1. PoSbBr (P3m1), sheet, 1 layer: r²SCAN+D3(BJ) formation energy -0.32 eV/atom
2. ScNi4Au (F-43m): HSE06 formation energy -0.32 eV/atom
3. Fe5Ge3 (Im-3m): rVV10 formation energy 0.06 eV/atom
4. Ca₂Ag₄Sn₃Ge (Amm2): MS-PBEl (remark: doubtful: it includes the strain energy of another functional's geometry) formation energy -0.35 eV/atom
5. Fe₁₄CoNi (I4/mmm): GGA-PBEsol formation energy 0.01 eV/atom
6. Cs₆Ag₃AuI₂ (C2): r²SCAN formation energy -0.60 eV/atom
7. La2Y4Li5Ag (I4/mmm): GGA-PBEsol formation energy 0.07 eV/atom
8. Ta₃Zn₂N (P4₁32): AM05 (remark: doubtful: it includes the strain energy of another functional's geometry) formation energy -0.58 eV/atom
9. Ru2CoNi3 (P3m1): TM (remark: doubtful: it includes the strain energy of another functional's geometry) formation energy 0.14 eV/atom
10. RbK₂I₃ (P3̄m1): PET-MAD-S 1.6 (machine-learned potential) formation energy -1.85 eV/atom
11. PuZn2 (Fd-3m): LDA (remark: doubtful: it includes the strain energy of another functional's geometry) formation energy -0.20 eV/atom
12. Zr₂Co₂Al (Immm): r²SCAN+rVV10 formation energy -0.39 eV/atom